First-principles data

HSE06 on r2SCAN geometries run on amorphous In-Zn oxide (In:Zn = 1:5), O atom (bonded to 4 Zn; 3.76 Å from the defect) at an O vacancy holding two H (charge +2; as one H on metal and a hydroxyl; the missing O was bonded to 4 Zn; nearest metals Zn at 1.9 Å, Zn at 2.0 Å, Zn at 2.2 Å, Zn at 2.4 Å and Zn at 2.7 Å) (remark: such values missed their lab check; a learned potential made the glass) finished: ¹⁷O NMR quadrupolar coupling parameter C_Q = -2.47 MHz
r2SCAN+rVV10 run on slab model of the monoclinic ZrO2 (001) surface (P21/c, free-standing, 6 cation layers), bare 2×1 supercell of 54 Å² with 2 Sm substituting for Zr and 1 O vacancy, dopants in cation layer 2 from the surface (remark: not checked against measurements; includes a lasting rearrangement of the host) finished: layer-resolved mean bond-vector change on doping, cation layer 1 from the dopant side = 0.74 angstrom, layer-resolved mean bond-vector change on doping, cation layer 2 from the dopant side = 0.46 angstrom, layer-resolved mean bond-vector change on doping, cation layer 3 from the dopant side = 0.09 angstrom, layer-resolved mean bond-vector change on doping, cation layer 4 from the dopant side = 0.03 angstrom, layer-resolved mean bond-vector change on doping, cation layer 5 from the dopant side = 0.01 angstrom, layer-resolved mean bond-vector change on doping, cation layer 6 from the dopant side = 0.01 angstrom
LAK on r2SCAN geometries run on a-InGaZnO (In:Ga:Zn = 4:1:1), H atom (neighbours Ga at 1.57 Å (which has 3 O), In at 1.99 Å (5 O); nearest O at 2.24 and 2.51 Å) at an O vacancy with one H 3.5 Å away (charge -1; as H on metal; the missing O was bonded to 2 In and 1 Ga; the metals nearest to the vacant site are In at 1.7 Å, In at 1.8 Å, In at 2.1 Å, In at 3.0 Å and In at 3.6 Å) (remark: such values missed their lab check, which had only other elements; a learned potential made the glass; it may ionize in a larger cell; metals trap two of the electrons, and in HSE06 such forms are almost never as stable as charge +1) finished: NQCC C_Q for ²H = 0.099 MHz, quadrupolar asymmetry = 0.08
dielectric-dependent range-separated hybrid r2SCAN run on Cr substitution at Mo paired with a neighbouring H adatom, free-standing 2D 2H-MoTe2 (remark: the defect holds the carrier little better than the perfect sheet does; the same atoms are lower as another defect; such values missed their lab check) finished: transition level ε(2−/−) measured from the VBM = 1.84 eV, transition level ε(2−/−) measured down from the CBM = 0.06 eV, (-1/-2) transition level referenced to vacuum = -3.56 eV
LAK on r2SCAN geometries run on a-In-Zn-O (cation ratio In:Zn = 5:1), O atom (bonded to 3 In; 3.08 Å from the defect) at an O vacancy (charge 0; the missing O was bonded to 2 In and 2 Zn; nearest metals In at 1.6 Å, Zn at 1.9 Å, In at 2.2 Å, Zn at 2.7 Å and In at 3.8 Å) (remark: such values missed their lab check; a learned potential made the glass; it may ionize in a larger cell) finished: ¹⁷O NMR quadrupolar coupling parameter C_Q = 4.42 MHz
ωB97M-V/SMD//B3LYP-D4 run on H3PO4-facilitated splitting of the Si–N linkage of Si(NH2)3-NH2 (a molecular model of silicon nitride) by water in aqueous media, associative pathway, 3 additional explicit waters, etchant concentration 1 mol/L (remark: this method missed its lab check; in ωB97M-V/SMD it lies below a neighboring minimum, so is no barrier from that side) finished: ΔG‡ of TS2 (2 H transfers) measured from the separated reactants at 25 °C = -17.6 kJ/mol
HSE06 ΔSCF on r2SCAN+rVV10 geometries run on clean (-111)-oriented monoclinic ZrO2 surface, surface Zr atom (bonded to 6 O, and to N of the adsorbate; 1.4 Å below the adsorbate-free surface's top heavy atom; one of 2 alike) beside intact adsorbed N2H4, adsorbed at a surface density of 0.75 × 10¹⁴ per cm² (remark: its lab check passed, but had no case like this; its calibration, in a metal, may not carry over; less sure for a transition metal in a compound) finished: binding energy Eb of the zirconium 3d5/2 level with respect to the vacuum level of the surface without adsorbates (calibrated to one measured line) = 186.80 eV
rev-vdW-DF2 run on cyclo[CH2CH2CH2CH2CH2]* → cyclo[CH2CH2CH2CH2CH]* + H* on Rh(100) finished: breaking C-H bond distance at the TS = 1.56 angstrom, magnitude of the imaginary frequency at the transition state in the rigid-slab approximation = 680 cm^-1, total net Bader charge of the adsorbed species in the TS geometry = 0.00 e, ΔZPE‡ (forward) = -0.13 eV